crystal & symmetry & case & theory & remark & result \\
\hline
cubic GaAs & - & (Te(As)–As(Ga)) defect complex, charge +1, atom: Ga with 3 As at 2.43 to 2.44 Å and 1 Te at 2.64 Å, 2.6 Å from the defect & HSE06 ΔSCF on r2SCAN geometries & such values missed their lab check, which had only other elements; one k-point can split like atoms by about 0.3 eV & ΔE_B(Ga 2p) relative to the perfect crystal 0.30 eV \\
α-cristobalite SiO2(101) surface with 4.9 single silanol groups per nm² & - & C atom (in C5H5FeO3; bonded to H, 2 C and Fe; one of 3 alike) of the adsorbed product of the step O-Fe(C5H5)* + O3 → O-Fe(C5H5O3)* (earlier: FeCp2 binds at O-H and loses Cp as CpH), coverage 0.61 per nm² & PBEsol ΔSCF on r2SCAN+rVV10 geometries & not checked against measurements; the product may have lower forms; less sure, as electrons probably drifted into a level that the hole pulls down & core-level C 1s binding-energy shift (relative to C bonded to H, 2 C and Fe in gaseous FeCp2) 0.22 eV \\
NH2/NH-terminated β-Si3N4(0001) (6.0 NH2 nm⁻², 6.0 NH nm⁻²) & - & band of the wag of NH2 bonded to Hf and Si (mixed with the twist of NH2 bonded to Hf and Si; the higher in wavenumber of 2 such; one mode per cell) at the reacting site before the step N-H* + N-Hf(NH2)3* → (N)2Hf(NH2)2* + NH3 (earlier: HfCl4 binds at N-H and loses Cl as HCl, then NH3 replaces the grafted group's Cl with NH2, releasing HCl (three times)), 1.5 nm² cell & rev-vdW-DF2 & such values missed their lab check in r2SCAN+rVV10 & harmonic vibrational wavenumber ν̃ 949 cm-1 \\
non-crystalline In–Ga–Zn oxide with [In]:[Ga]:[Zn] = 2:1:3 & - & O atom (bonded to 2 In and 2 Zn; 3.36 Å from the defect) at an O vacancy (charge +2; the missing O was bonded to 3 In and 1 Zn; nearest metals In at 2.2 Å, Zn at 2.4 Å, In at 2.4 Å, In at 2.5 Å and Zn at 2.8 Å) & HSE06 on r2SCAN geometries & such values missed their lab check; a learned potential made the glass & C_Q(¹⁷O) -2.14 MHz \\
amorphous gallium zinc oxide with an atomic Ga:Zn ratio of 1:5 & - & Zn atom (bonded to 4 O; 2.30 Å from the defect) at interstitial H (charge +1; as a hydroxyl; nearest metals Zn at 2.3 Å, Zn at 2.3 Å, Zn at 2.5 Å, Zn at 2.6 Å and Zn at 2.6 Å) & HSE06 on r2SCAN geometries & such values missed their lab check; a learned potential made the glass & zinc-67 quadrupolar coupling C_Q 28.1 MHz \\
surface reaction SiH3CH3* → SiH2CH3* + H* on silicon-terminated TaSi2(10-12) precovered with 7.9 CH3/nm² & - & 1.53 nm² cell & harmonic transition-state theory on r2SCAN+rVV10//rev-vdW-DF2 & the same calculation in rev-vdW-DF2 missed its lab check on clean surfaces' barriers; the surface itself rearranges; the layer rearranges into a higher form than its reference, and a lower one may exist; an adsorbed state may be short-lived; the layer has a lower arrangement that the search missed; counts from the reactant's rearranged layer; the top may be too high, as its layer is in a higher form than the reactant's; only an estimate, as no saddle converged & log10(k_rev/s⁻¹) at 300 °C, per site at unit coverages 6.1 \\
amorphous indium gallium oxide with an atomic In:Ga ratio of 1:5 & - & O atom (bonded to 3 Ga; 3.17 Å from the defect) at an O vacancy holding one H (charge -1; as H on metal; the missing O was bonded to 3 Ga; nearest metals Ga at 1.9 Å, Ga at 2.1 Å, Ga at 2.2 Å, Ga at 3.2 Å and Ga at 3.3 Å) & HSE06 on r2SCAN geometries & such values missed their lab check; a learned potential made the glass; metals trap two of the electrons, and in HSE06 such forms are almost never as stable as charge +1 & C_Q(¹⁷O) 5.72 MHz \\
the aqueous cleavage of the Si-O bond of SiF3-OHf(OH)3 (a cluster model of a silicate of Hf) by HF with H3O⁺ & - & 3 further explicit waters, etchant at 1 mol/L, its parts already together, associative path & PBE0-D3(BJ)/SMD//B3LYP-D4 & this method missed its lab check; the metal has fewer neighbors than in many solids, so may react far more easily than its film; the metal may hold too few waters; forms with a further bridge, which can be much lower, were left out & Gibbs free energy barrier at 25 °C (largest rise from the reactants or any preceding minimum) 42.9 kJ/mol; log10 k (Eyring, per bond, k in s⁻¹, 25 °C, 1 M preassociated etchant) 5.3 \\
amorphous Al2O3 (7.2 F nm⁻²) & - & ligand transfer F* + AlCl2(CH3) → Cl* + AlFCl(CH3), which hands Cl to a top Al atom (originally bonded to 2 O and 2 F), 1.11 nm² cell & r2SCAN+rVV10 & one patch of a glass that a learned potential made; the surface is metastable, as it has a lower form & Bader charge on the reacting F atom in the transition state -0.93 e; Bader charge on the reacting Cl atom in the transition state -0.82 e \\
TiN(111) with a complete O monolayer at the would-be N positions and 1/3 ML of H bound to O & - & C atom (in a molecule with no bond to the surface; bonded to 3 H and O) of intact adsorbed MeOH, coverage 1.08 per nm² & PBEsol ΔSCF on r2SCAN+rVV10 geometries & not checked against measurements; an idealized termination; the hole is probably overscreened in this small cell; a charge-transfer final state, so the main line may lie higher & core-level C 1s binding-energy shift (relative to C bonded to 3 H and O in gaseous MeOH, after adding the adsorbate-free surface's work function) -1.64 eV \\
clean (111) facet of bixbyite-structured In2O3 & - & C atom (bonded to O and 2 C) of intact adsorbed acetylacetone (enol), coverage 0.56 per nm² & PBEsol ΔSCF on r2SCAN+rVV10 geometries & not checked against measurements; at best metastable, as a reacted form is lower & C 1s XPS chemical shift with respect to the C atom of gaseous acetylacetone that is bonded to O and 2 C and lies 1.25, 1.43 and 1.50 Å from its non-hydrogen neighbours -1.76 eV \\
amorphous indium gallium oxide with an atomic In:Ga ratio of 1:2 & - & H atom (neighbours Ga at 1.80 Å (which has 4 O), In at 1.96 Å (5 O), In at 2.10 Å (5 O); nearest O at 2.40 and 2.40 Å) at interstitial H (charge -1; as H on metal; nearest metals Ga at 1.8 Å, In at 2.0 Å, In at 2.1 Å, Ga at 3.0 Å and Ga at 3.6 Å) & HSE06 on r2SCAN geometries & such values missed their lab check, which had only other elements; a learned potential made the glass; usually not the lowest form at this charge; the sign means little, as η is near 1 & nuclear quadrupole coupling constant C_Q of ²H 0.047 MHz; EFG asymmetry parameter η 0.93 \\
initially clean Si(100)-p(2×2) (asymmetric dimers) with 1.7 HF/nm² added & - & recoil ejection of SiF from the surface, kick along the outward normal to the group SiF as a whole, which has 3 Si-Si bonds to the surface and whose Si lies 1.50 Å below the highest atom, 1.18 nm² cell at 0 K & r2SCAN & - & mean length of the Si-Si bonds anchoring it to the surface, before the kick 2.38 Å; initial Si-F bond length within the group 1.62 Å; total Bader charge of the group before recoil -0.04 e \\
clean rutile TiO2(110) & - & reaction H2 → H* + H* (dissociative adsorption), 1.15 nm² cell & r2SCAN+rVV10 & sensitive to the slab's thickness & d(H–O) at the TS (bond formed) 1.23 Å; d(H–Ti) at the TS (bond formed) 1.91 Å; d(H–H) at the TS (bond cleaved) 1.01 Å; lower bound on the imaginary frequency of the transition state 1000 cm-1 \\
aqueous cleavage of the Si-O bond of Si(C(CH3)3)(OH)2-OSiH3 (a cluster model of a low-k film or a silane's monolayer) by water & - & 3 further explicit waters, in pure water, associative path & ωB97M-V/C-PCM//B3LYP-D4 & this method missed its lab check & Gibbs free energy barrier at 25 °C (largest rise from the reactants or any preceding minimum) 125.5 kJ/mol; lg(k/s⁻¹) per bond from Eyring theory in pure H2O at 25 °C -9.2 \\
Co & P63/mmc & step along [-12-10] (that of faces tilted towards (0001)) on the (10-11) surface, unreconstructed, terrace ending in a close pair of planes, one layer high, from the vicinal (20-23) surface with terraces 10.0 Å wide, second lowest-energy edge termination in PBEsol, whose least coordinated atom is Co with 7 neighbours & LDA on rescaled PBEsol geometries & the same calculation in r2SCAN+rVV10 missed its lab check; depends on the convention for the terraces' area, here their perpendicular projection & formation energy per step-edge period 312 meV; step energy per unit length 128.6 meV/Å \\